lanthanum lutetium oxide (LaLuO3) (P-6m2, #187); SevenNet-l3i5 (machine-learned potential); bulk modulus: 102 GPa